Calculated properties

crystal; functional; remark; result
Ga₀.₀₆₂₅In₀.₉₃₇₅As/Al₀.₃₇₅In₀.₆₂₅P heterojunction on a (001) In₀.₆₂₅Al₀.₃₇₅As substrate; HSE06 + SOC; -; "conduction-band offset (Al0.375In0.625P minus Ga0.0625In0.9375As) 0.960 eV; valence-band offset (Ga0.0625In0.9375As minus Al0.375In0.625P) 0.540 eV; calculated band gap of Ga0.0625In0.9375As 0.341 eV; calculated band gap of Al0.375In0.625P 1.84 eV"
PbTiO3/CaSnO3 on NdGaO3(001); a dielectric-dependent hybrid + SOC; this method failed a lab check: barrier for electrons; conduction-band offset (CaSnO₃ minus PbTiO₃) 0.998 eV
Ge/Ge₀.₇₅Si₀.₂₅ heterojunction on a (001) Ge₀.₈₇₅Sn₀.₁₂₅ substrate; HSE06 + SOC; -; "conduction-band offset (Ge0.75Si0.25 minus Ge) -0.0536 eV; valence-band offset (Ge minus Ge0.75Si0.25) 0.119 eV; calculated band gap of Ge 0.401 eV; calculated band gap of Ge0.75Si0.25 0.467 eV"
Al₀.₀₆₂₅Ga₀.₉₃₇₅As₀.₄₃₇₅Sb₀.₅₆₂₅/Ga₀.₅₆₂₅In₀.₄₃₇₅As heterojunction on a (001) InP substrate; HSE06 + SOC; -; "conduction-band offset (Ga0.5625In0.4375As minus Al0.0625Ga0.9375As0.4375Sb0.5625) -0.544 eV; valence-band offset (Al0.0625Ga0.9375As0.4375Sb0.5625 minus Ga0.5625In0.4375As) 0.394 eV; calculated band gap of Al₀.₀₆₂₅Ga₀.₉₃₇₅As₀.₄₃₇₅Sb₀.₅₆₂₅ 0.777 eV; calculated band gap of Ga0.5625In0.4375As 0.627 eV"
Ga₀.₉₃₇₅Al₀.₀₆₂₅As/In₀.₄₃₇₅Al₀.₅Ga₀.₀₆₂₅As₀.₃₁₂₅P₀.₆₈₇₅ heterojunction on a (001) GaAs substrate; HSE06 + SOC; -; "conduction-band offset (In0.4375Al0.5Ga0.0625As0.3125P0.6875 minus Ga0.9375Al0.0625As) 0.191 eV; valence-band offset (Ga0.9375Al0.0625As minus In0.4375Al0.5Ga0.0625As0.3125P0.6875) 0.501 eV; calculated band gap of Ga0.9375Al0.0625As 1.37 eV; calculated band gap of In₀.₄₃₇₅Al₀.₅Ga₀.₀₆₂₅As₀.₃₁₂₅P₀.₆₈₇₅ 2.06 eV"
CdSe/CdTe₀.₅S₀.₅ heterojunction on a (001) ZnTe substrate; HSE06 + SOC; -; "conduction-band offset (CdTe0.5S0.5 minus CdSe) 0.310 eV; valence-band offset (CdSe minus CdTe0.5S0.5) -0.402 eV; calculated band gap of CdSe 1.38 eV; calculated band gap of CdTe0.5S0.5 1.29 eV"
InAs/In0.5625Al0.4375As on In0.75Al0.25As(001); HSE06 + SOC; -; "conduction-band offset (In₀.₅₆₂₅Al₀.₄₃₇₅As minus InAs) 0.581 eV; valence-band offset (InAs minus In₀.₅₆₂₅Al₀.₄₃₇₅As) 0.250 eV; calculated band gap of InAs 0.316 eV; calculated band gap of In₀.₅₆₂₅Al₀.₄₃₇₅As 1.15 eV"
GaSb₀.₃₁₂₅As₀.₆₈₇₅/In₀.₀₆₂₅Al₀.₈₁₂₅Ga₀.₁₂₅As heterojunction on a (001) In₀.₀₆₂₅Al₀.₉₃₇₅As substrate; HSE06 + SOC; -; "conduction-band offset (In0.0625Al0.8125Ga0.125As minus GaSb0.3125As0.6875) 0.185 eV; valence-band offset (GaSb0.3125As0.6875 minus In0.0625Al0.8125Ga0.125As) 0.901 eV; calculated band gap of GaSb0.3125As0.6875 0.882 eV; calculated band gap of In₀.₀₆₂₅Al₀.₈₁₂₅Ga₀.₁₂₅As 1.97 eV"
Ga₀.₉₃₇₅In₀.₀₆₂₅As/Ga₀.₇₅Al₀.₂₅As heterojunction on a (001) GaAs substrate; HSE06 + SOC; -; "conduction-band offset (Ga0.75Al0.25As minus Ga0.9375In0.0625As) 0.258 eV; valence-band offset (Ga0.9375In0.0625As minus Ga0.75Al0.25As) 0.174 eV; calculated band gap of Ga0.9375In0.0625As 1.19 eV; calculated band gap of Ga0.75Al0.25As 1.62 eV"
In0.0625Ga0.9375As0.625Sb0.375/AlAs on GaAs(001); HSE06 + SOC; -; "conduction-band offset (AlAs minus In₀.₀₆₂₅Ga₀.₉₃₇₅As₀.₆₂₅Sb₀.₃₇₅) 0.0201 eV; valence-band offset (In₀.₀₆₂₅Ga₀.₉₃₇₅As₀.₆₂₅Sb₀.₃₇₅ minus AlAs) 1.18 eV; calculated band gap of In₀.₀₆₂₅Ga₀.₉₃₇₅As₀.₆₂₅Sb₀.₃₇₅ 0.772 eV; calculated band gap of AlAs 1.97 eV"
Zn0.3125Cd0.6875Se/Cd0.125Mg0.875S0.4375Se0.5625 on InP(001); HSE06 + SOC; -; "conduction-band offset (Cd₀.₁₂₅Mg₀.₈₇₅S₀.₄₃₇₅Se₀.₅₆₂₅ minus Zn₀.₃₁₂₅Cd₀.₆₈₇₅Se) 0.941 eV; valence-band offset (Zn₀.₃₁₂₅Cd₀.₆₈₇₅Se minus Cd₀.₁₂₅Mg₀.₈₇₅S₀.₄₃₇₅Se₀.₅₆₂₅) 0.882 eV; calculated band gap of Zn₀.₃₁₂₅Cd₀.₆₈₇₅Se 1.56 eV; calculated band gap of Cd₀.₁₂₅Mg₀.₈₇₅S₀.₄₃₇₅Se₀.₅₆₂₅ 3.38 eV"
β-Ga2O3/β-Al0.75Ga1.25O3 on β-Ga2O3(−201); a dielectric-dependent hybrid + SOC; -; "conduction-band offset (β-Al₀.₇₅Ga₁.₂₅O₃ minus β-Ga₂O₃) 0.594 eV; calculated band gap of β-Ga₂O₃ 5.05 eV; calculated band gap of β-Al₀.₇₅Ga₁.₂₅O₃ 5.73 eV"
In0.125Ga0.875N/Al0.375Ga0.625N on GaN(0001); HSE06 + SOC; -; "conduction-band offset (Al₀.₃₇₅Ga₀.₆₂₅N minus In₀.₁₂₅Ga₀.₈₇₅N) 0.761 eV; calculated band gap of In₀.₁₂₅Ga₀.₈₇₅N 2.75 eV; calculated band gap of Al₀.₃₇₅Ga₀.₆₂₅N 3.88 eV"
Ga₀.₃₁₂₅Al₀.₆₈₇₅N/AlN heterojunction on a (101̄0) Al₀.₅Ga₀.₅N substrate; HSE06 + SOC; -; "conduction-band offset (AlN minus Ga0.3125Al0.6875N) 0.465 eV; calculated band gap of Ga0.3125Al0.6875N 4.64 eV; calculated band gap of AlN 5.47 eV"
In0.6875Al0.25Ga0.0625As/Al0.0625Ga0.9375As0.0625Sb0.9375 on InP(001); HSE06 + SOC; -; "conduction-band offset (Al₀.₀₆₂₅Ga₀.₉₃₇₅As₀.₀₆₂₅Sb₀.₉₃₇₅ minus In₀.₆₈₇₅Al₀.₂₅Ga₀.₀₆₂₅As) 0.667 eV; valence-band offset (In₀.₆₈₇₅Al₀.₂₅Ga₀.₀₆₂₅As minus Al₀.₀₆₂₅Ga₀.₉₃₇₅As₀.₀₆₂₅Sb₀.₉₃₇₅) -0.865 eV; calculated band gap of In₀.₆₈₇₅Al₀.₂₅Ga₀.₀₆₂₅As 0.911 eV; calculated band gap of Al₀.₀₆₂₅Ga₀.₉₃₇₅As₀.₀₆₂₅Sb₀.₉₃₇₅ 0.713 eV"
Ga₀.₃₁₂₅Al₀.₆₈₇₅N/Ga₀.₀₆₂₅Al₀.₉₃₇₅N heterojunction on a (0001) GaN substrate; HSE06 + SOC; -; "conduction-band offset (Ga0.0625Al0.9375N minus Ga0.3125Al0.6875N) 0.404 eV; calculated band gap of Ga0.3125Al0.6875N 4.45 eV; calculated band gap of Ga0.0625Al0.9375N 4.93 eV"
β-Al0.25In0.5Ga1.25O3/β-Al0.75In0.25GaO3 on β-Al1.25In0.5Ga0.25O3(−201); a dielectric-dependent hybrid + SOC; -; "conduction-band offset (β-Al₀.₇₅In₀.₂₅GaO₃ minus β-Al₀.₂₅In₀.₅Ga₁.₂₅O₃) 0.520 eV; calculated band gap of β-Al₀.₂₅In₀.₅Ga₁.₂₅O₃ 4.66 eV; calculated band gap of β-Al₀.₇₅In₀.₂₅GaO₃ 5.44 eV"
β-Al0.5In0.25Ga1.25O3/β-Al1.25In0.5Ga0.25O3 on β-Ga2O3(−201); a dielectric-dependent hybrid + SOC; -; "conduction-band offset (β-Al₁.₂₅In₀.₅Ga₀.₂₅O₃ minus β-Al₀.₅In₀.₂₅Ga₁.₂₅O₃) 0.366 eV; calculated band gap of β-Al₀.₅In₀.₂₅Ga₁.₂₅O₃ 5.18 eV; calculated band gap of β-Al₁.₂₅In₀.₅Ga₀.₂₅O₃ 5.59 eV"
β-Al₀.₂₅In₀.₂₅Ga₁.₅O₃/β-In₀.₅Al₀.₅GaO₃ heterojunction on a (010) β-Ga₂O₃ substrate; a dielectric-dependent hybrid + SOC; -; "conduction-band offset (β-In0.5Al0.5GaO3 minus β-Al0.25In0.25Ga1.5O3) -0.120 eV; calculated band gap of β-Al₀.₂₅In₀.₂₅Ga₁.₅O₃ 5.02 eV; calculated band gap of β-In0.5Al0.5GaO3 4.69 eV"
GaSb/Al₀.₆₈₇₅In₀.₃₁₂₅As heterojunction on a (001) In₀.₅₄Al₀.₄₆As substrate; HSE06 + SOC; -; "conduction-band offset (Al0.6875In0.3125As minus GaSb) -0.106 eV; valence-band offset (GaSb minus Al0.6875In0.3125As) 1.15 eV; calculated band gap of GaSb 0.653 eV; calculated band gap of Al0.6875In0.3125As 1.69 eV"
Cd₀.₈₁₂₅Zn₀.₁₈₇₅Se/Zn₀.₁₂₅Cd₀.₁₈₇₅Mg₀.₆₈₇₅Se heterojunction on a (001) InP substrate; HSE06 + SOC; -; "conduction-band offset (Zn0.125Cd0.1875Mg0.6875Se minus Cd0.8125Zn0.1875Se) 0.830 eV; valence-band offset (Cd0.8125Zn0.1875Se minus Zn0.125Cd0.1875Mg0.6875Se) 0.565 eV; calculated band gap of Cd0.8125Zn0.1875Se 1.46 eV; calculated band gap of Zn₀.₁₂₅Cd₀.₁₈₇₅Mg₀.₆₈₇₅Se 2.85 eV"
Si0.0625Ge0.9375/Si0.4375Ge0.5625 on Si0.375Ge0.625(001); HSE06 + SOC; -; "conduction-band offset (Si₀.₄₃₇₅Ge₀.₅₆₂₅ minus Si₀.₀₆₂₅Ge₀.₉₃₇₅) -0.212 eV; valence-band offset (Si₀.₀₆₂₅Ge₀.₉₃₇₅ minus Si₀.₄₃₇₅Ge₀.₅₆₂₅) 0.371 eV; calculated band gap of Si₀.₀₆₂₅Ge₀.₉₃₇₅ 0.769 eV; calculated band gap of Si₀.₄₃₇₅Ge₀.₅₆₂₅ 0.929 eV"
Ge0.28125Si0.71875/Si heterojunction on a (001) Ge0.28125Si0.71875 substrate; HSE06 + SOC; -; "conduction-band offset (Si minus Ge0.28125Si0.71875) -0.228 eV; valence-band offset (Ge0.28125Si0.71875 minus Si) 0.157 eV; calculated band gap of Ge0.28125Si0.71875 1.01 eV; calculated band gap of Si 0.940 eV"
InAs/AlAs₀.₅P₀.₀₆₂₅Sb₀.₄₃₇₅ heterojunction on a (001) InP substrate; HSE06 + SOC; -; "conduction-band offset (AlAs₀.₅P₀.₀₆₂₅Sb₀.₄₃₇₅ minus InAs) 0.979 eV; valence-band offset (InAs minus AlAs₀.₅P₀.₀₆₂₅Sb₀.₄₃₇₅) 0.207 eV; calculated band gap of InAs 0.319 eV; calculated band gap of AlAs₀.₅P₀.₀₆₂₅Sb₀.₄₃₇₅ 1.50 eV"